Ba₂LaNbO₆ in C2/m, +4.5% [010]/[100] shear strain by PBEsol => ΔE vs. the undeformed cell 3.070 meV atom⁻¹, τ_shear 1.532 GPa
BaSeP2O8 in C2/m, -4.5% biaxial strain in the (001) plane, other dimensions held by r2SCAN => ΔE vs. the undeformed cell 38.16 meV atom⁻¹, half-trace of the in-plane stress tensor (compression negative) -10.10 GPa
BiSTe in C2/m, (001) plane strained biaxially by +1% by PET-OMAD-S (machine-learned potential) => ΔE vs. the undeformed cell 0.336 meV atom⁻¹, half-trace of the in-plane stress tensor (compression negative) 0.313 GPa
LaNd₂OSn in P4/mmm, (001) plane strained biaxially by +1% by PET-OMat-S (machine-learned potential) => ΔE vs. the undeformed cell 1.707 meV atom⁻¹, half-trace of the in-plane stress tensor (compression negative) 1.044 GPa
LuO₃Y in Pnma, (100) plane strained biaxially by +1.5% by MACE-MPA-0 (machine-learned potential) => ΔE vs. the undeformed cell 4.735 meV atom⁻¹, half-trace of the in-plane stress tensor (compression negative) 3.632 GPa
monoclinic O₂Zr, +2.25% [100]/[010] shear strain by PET-OMat-S (machine-learned potential) => ΔE vs. the undeformed cell 2.160 meV atom⁻¹, τ_shear 2.574 GPa
famatinite-type In3GaAs4 in I-42m, +3% uniaxial strain along [001] by r2SCAN => ΔE vs. the undeformed cell 4.430 meV atom⁻¹, tension-positive uniaxial stress 1.829 GPa
chalcopyrite CuInSe₂ in I-42d, +3.6% [001]/[100] shear strain by GAM => ΔE vs. the undeformed cell 3.066 meV atom⁻¹, τ_shear 1.003 GPa
Co₄Fe₃Ni₅ in Pmm2, (001) plane strained biaxially by +1% by PET-OMat-S (machine-learned potential) => ΔE vs. the undeformed cell 1.331 meV atom⁻¹, half-trace of the in-plane stress tensor (compression negative) 1.902 GPa
AgRh₇ in Fm-3m, (001) in-plane biaxial strain of +2.4%, no out-of-plane cell relaxation by PET-MAD-S 1.6 (machine-learned potential) => ΔE vs. the undeformed cell 24.32 meV atom⁻¹, half-trace of the in-plane stress tensor (compression negative) 11.10 GPa
CaTiP2O8 in C2/m, +3.6% biaxial strain in the (100) plane, other dimensions held by r2SCAN (remark: doubtful: two programs disagree under PBEsol) => ΔE vs. the undeformed cell 20.73 meV atom⁻¹
Cd₃Hg₂Te₆Zn in P3m1, (0001) in-plane biaxial strain of +2.4%, no out-of-plane cell relaxation by PBEsol (remark: doubtful: two programs disagree under PBEsol) => ΔE vs. the undeformed cell 10.42 meV atom⁻¹
Ag₄Sn in C2/m, (100) plane strained biaxially by +3.6% by MACE-MPA-0 (machine-learned potential) (remark: doubtful) => ΔE vs. the undeformed cell 6.714 meV atom⁻¹, half-trace of the in-plane stress tensor (compression negative) 1.347 GPa
Ca₄O₅Zn in I4, (001) in-plane biaxial strain of +1.5%, no out-of-plane cell relaxation by rigid-ion Morse (force field) => ΔE vs. the undeformed cell 5.374 meV atom⁻¹, half-trace of the in-plane stress tensor (compression negative) 4.258 GPa
C₂Cl₄N₃P in Cmcm, (010) in-plane biaxial strain of +1.5%, no out-of-plane cell relaxation by r2SCAN+D3(BJ) => ΔE vs. the undeformed cell 0.583 meV atom⁻¹, half-trace of the in-plane stress tensor (compression negative) 0.300 GPa
MnPd₃Zn₄ in P4/mmm, (001) plane strained biaxially by -2% by MACE-MPA-0 (machine-learned potential) => ΔE vs. the undeformed cell 1.124 meV atom⁻¹, half-trace of the in-plane stress tensor (compression negative) -0.466 GPa